| Compound | Case | Method | Remark | Result |
|---|---|---|---|---|
| α-cristobalite SiO$_{2}$(101) surface with 4.9 single silanol groups per nm² | Si atom (in Cl2Si; bonded to 2 Cl, and to O and Si of the surface) of reacted SiCl2 (turned into Cl2HOSi (with OH from the slab, on Si)), coverage = 0.61/nm2 | PBEsol ΔSCF on r²SCAN+rVV10 geometries | its lab check passed, but had no case like this; other products may be lower | Si 2p3/2 XPS binding energy referred to the vacuum level of the surface before adsorption and calibrated to a single measured peak 108.01 eV; XPS chemical shift of Si 2p3/2 from the substrate component -0.40 eV |
| bare Si(100), with buckled dimers (p(2×2)) | surface Si atom (bonded to 3 Si, and to In of the adsorbate; 0.2 Å below the adsorbate-free surface's top heavy atom; one of 2 alike) beside intact adsorbed InCl3, coverage 0.85 per nm² | HSE06 ΔSCF on r²SCAN+rVV10 geometries | its lab check passed, but had no case like this; partly dissociated, with a bond stretched by over 18%; at best metastable, as a reacted form is lower | Si 2p3/2 XPS binding energy referred to the vacuum level of the surface before adsorption and calibrated to a single measured peak 104.23 eV; XPS chemical shift of Si 2p3/2 from the substrate component -0.06 eV |
| bare CoSi2(111), ending in a Si-Co-Si trilayer | surface Si atom (bonded to 2 Co and 2 Si, and to S of the adsorbate; level with the adsorbate-free surface's top heavy atom; one of 2 alike) beside adsorbed atomic S, coverage 0.91 per nm² | r²SCAN ΔSCF on r²SCAN+rVV10 geometries | its lab check passed, but had no case like this; a bond of the surface opens | silicon 2p3/2 electron binding energy below the Fermi level after calibration against a single experimental peak 99.22 eV; XPS chemical shift of Si 2p3/2 from the substrate component -0.17 eV; initial-state contribution to the Si 2p3/2 core-level shift relative to the substrate peak 0.09 eV; final-state contribution to the Si 2p3/2 core-level shift relative to the substrate peak -0.26 eV |
| bare W(110) | Si atom (in C3H7Si; bonded to C, and to 4 W of the surface) of reacted Si(nPr)Cl3 (split into C3H7Si (on W) and 3 × Cl (on W)), coverage 0.88 per nm² | r²SCAN ΔSCF on r²SCAN+rVV10 geometries | its lab check passed, but had no case like this; other products may be lower | silicon 2p3/2 electron binding energy below the Fermi level after calibration against a single experimental peak 98.65 eV |
| bare (010) surface of NiSi (space group Pnma, b < a and b < c) | surface Si atom (bonded to 4 Ni and Si, and to C of the adsorbate; 0.1 Å above the adsorbate-free surface's top heavy atom; one of 2 alike) beside reacted RuCp2 (rearranged), coverage = 0.89/nm2 | r²SCAN ΔSCF on r²SCAN+rVV10 geometries | its lab check passed, but had no case like this; the thin slab distorts; the surface is metastable, as it has a lower form; other products may be lower | silicon 2p3/2 electron binding energy below the Fermi level after calibration against a single experimental peak 99.30 eV; XPS chemical shift of Si 2p3/2 from the substrate component -0.27 eV; initial-state contribution to the Si 2p3/2 core-level shift relative to the substrate peak -0.35 eV; final-state contribution to the Si 2p3/2 core-level shift relative to the substrate peak 0.08 eV |
| am-Al$_{2}$O$_{3}$ with a surface OH concentration of 7.2 per nm² | Si atom (in Cl2Si; bonded to 2 Cl, and to O and Al of the surface) of reacted SiCl2 (turned into Cl2HOSi (with OH from the slab, on Al)), coverage = 0.90/nm2 | HSE06 ΔSCF on r²SCAN+rVV10 geometries | its lab check passed, but had no case like this; one small patch, and a learned potential made the glass; the surface is metastable, as it has a lower form; other products may be lower | Si 2p3/2 XPS binding energy referred to the vacuum level of the surface before adsorption and calibrated to a single measured peak 106.76 eV |
| β-Si$_{3}$N$_{4}$ (0001) facet functionalized with NH$_{2}$ at 6.0/nm² and NH at 6.0/nm² | Si atom (in C4H11NSi; bonded to 2 H and N, and to N of the surface) of the adsorbed product of the step N-SiH2(NEt2)* + H → N-SiH2(NEtCHMe)* + H2 (earlier: SiH2(NEt2)2 binds at N-H and loses NEt2 as HNEt2), coverage = 0.67/nm2 | HSE06 ΔSCF on r²SCAN+rVV10 geometries | its lab check passed, but had no case like this; the product may have lower forms | Si 2p3/2 XPS binding energy referred to the vacuum level of the surface before adsorption and calibrated to a single measured peak 105.18 eV; XPS chemical shift of Si 2p3/2 from the substrate component 0.50 eV |